Computed values

TM run on MgAg2Cu intermetallic [I4/mmm], (100) surface, 10.0 Å film finished: electron work function = 4.07 eV
HSE06 run on AgGeSiP3(010) slab [Cm], 3.8 Å film (remark: doubtful: it includes the strain energy of another functional's geometry) finished: E_surf = 0.56 J/m²
r2SCAN run on Rh12TiAl3 intermetallic [Fmm2] finished: average bond length from Ti to its 12 closest atoms = 2.694 angstrom
MS1 run on HfZrTiNi intermetallic [I4/mmm] (remark: doubtful: it includes the strain energy of another functional's geometry) finished: enthalpy of formation = -0.18 eV per atom
PBEsol run on cesium strontium tin sulfide Cs2SrSn2S4 [C2/m] finished: lowest optical-branch frequency at the BZ center (negative for an imaginary mode) = 23.08 cm-1
PBEsol run on ordered Hf1.5Ti0.5Pd [P4mm] finished: enthalpy of formation = -0.50 eV per atom
PBEsol run on CdGeAsP [I2_12_12_1] finished: strong-absorption onset (α = 10 μm⁻¹) = 1.451 eV, reflectivity at 589 nm = 42.03 %, refractive index at a wavelength of 589 nm = 3.762, k (589 nm) = 1.812, refractive index at a wavelength of 193 nm = 1.223, k (193 nm) = 2.447
r2SCAN run on MnAu8Cu2 intermetallic [C2/m], (110) surface, 7.7 Å film finished: electron work function = 4.81 eV